DFT results

| formula | system | theory | remark | ΔE vs. wurtzite film [meV per formula unit] |
|---|---|---|---|---|
| layered hexagonal (held flat) AlN with Si on 6.25% of the cation sites and compensating vacancies on 2.08% of the cation sites | clamped to the wurtzite phase's (0001) plane at -2% biaxial strain, one quasi-random Al44Si3N48 cell | DFT-r2SCAN | not checked against measurements | 558.8 |
| (Ca, Hf) co-doped layered hexagonal AlN with 8.33% Ca and 8.33% Hf on the cation sites, layers held flat | clamped to the wurtzite phase's (0001) plane at 0% biaxial strain, one quasi-random Al40Ca4Hf4N48 cell | r2SCAN+rVV10 | not checked against measurements | 364.4 |
| (Zn, Si) co-doped layered hexagonal AlN with 16.7% Zn and 16.7% Si on the cation sites, layers held flat | clamped to the wurtzite phase's (0001) plane at 0% biaxial strain, one quasi-random Al32Zn8Si8N48 cell | DFT-PBEsol | not checked against measurements | 470.1 |
| (Ca, Si) co-doped layered hexagonal GaN with 16.7% Ca and 16.7% Si on the cation sites, layers held flat | clamped to the wurtzite phase's (0001) plane at +2% biaxial strain, one quasi-random Ga32Ca8Si8N48 cell | r2SCAN+rVV10 | not checked against measurements | 428.4 |
| (Zn, Ti) co-doped layered hexagonal GaN with 16.7% Zn and 16.7% Ti on the cation sites, layers held flat | clamped to the wurtzite phase's (0001) plane at 0% biaxial strain, one quasi-random Ga32Zn8Ti8N48 cell | HSE06 on r2SCAN+rVV10 geometries | not checked against measurements | 418.5 |
| (Mg, Ta) co-doped layered hexagonal AlN with 25% Mg and 12.5% Ta on the cation sites, layers held flat | clamped to the wurtzite phase's (0001) plane at -3% biaxial strain, one quasi-random Al30Mg12Ta6N48 cell | DFT-PBEsol | not checked against measurements | 421.6 |
| (Zn, Ti) co-doped layered hexagonal GaN with 8.33% Zn and 8.33% Ti on the cation sites, layers held flat | clamped to the wurtzite phase's (0001) plane at +2% biaxial strain, one quasi-random Ga40Zn4Ti4N48 cell | DFT (LDA) | not checked against measurements | 364.7 |
| (Ca, Ti) co-doped layered hexagonal AlN with 16.7% Ca and 16.7% Ti on the cation sites, layers held flat | clamped to the wurtzite phase's (0001) plane at +3% biaxial strain, one quasi-random Al32Ca8Ti8N48 cell | DFT-PBEsol | not checked against measurements | 122.4 |
| h-BN-like GaN with 8.33% In substitution on the cation sublattice, layers constrained to be planar | clamped to the wurtzite phase's (0001) plane at 0% biaxial strain, one quasi-random Ga44In4N48 cell | HSE06 on r2SCAN+rVV10 geometries | not checked against measurements | 566.3 |
| h-BN-like GaN with 33.3% Gd substitution on the cation sublattice, layers constrained to be planar | clamped to the wurtzite phase's (0001) plane at +3% biaxial strain, one quasi-random Ga32Gd16N48 cell | DFT-r2SCAN | not checked against measurements | 250.8 |
| (Ca, Ti) co-doped layered hexagonal AlN with 8.33% Ca and 8.33% Ti on the cation sites, layers held flat | clamped to the wurtzite phase's (0001) plane at 0% biaxial strain, one quasi-random Al40Ca4Ti4N48 cell | HSE06 on r2SCAN+rVV10 geometries | not checked against measurements | 364.0 |
| (Mg, Zr) co-doped layered hexagonal AlN with 8.33% Mg and 8.33% Zr on the cation sites, layers held flat | clamped to the wurtzite phase's (0001) plane at +1% biaxial strain, one quasi-random Al40Mg4Zr4N48 cell | r2SCAN+rVV10 | not checked against measurements | 256.0 |
| (Mg, Ti) co-doped layered hexagonal AlN with 16.7% Mg and 16.7% Ti on the cation sites, layers held flat | clamped to the wurtzite phase's (0001) plane at +3% biaxial strain, one quasi-random Al32Mg8Ti8N48 cell | HSE06 on r2SCAN+rVV10 geometries | not checked against measurements | 71.0 |
| (Mg, Si) co-doped layered hexagonal AlN with 16.7% Mg and 16.7% Si on the cation sites, layers held flat | clamped to the wurtzite phase's (0001) plane at +1% biaxial strain, one quasi-random Al32Mg8Si8N48 cell | r2SCAN+rVV10 | not checked against measurements | 364.9 |
| layered hexagonal phase of AlN with hafnium on 6.25% of the cation sites and a compensating cation-vacancy concentration of 2.08% of those sites, constrained to stay flat | clamped to the wurtzite phase's (0001) plane at -1% biaxial strain, one quasi-random Al44Hf3N48 cell | DFT-PBEsol | not checked against measurements | 386.4 |
| (Zn, Ti) co-doped layered hexagonal AlN with 16.7% Zn and 16.7% Ti on the cation sites, layers held flat | clamped to the wurtzite phase's (0001) plane at +1% biaxial strain, one quasi-random Al32Zn8Ti8N48 cell | r2SCAN+rVV10 | not checked against measurements | 260.7 |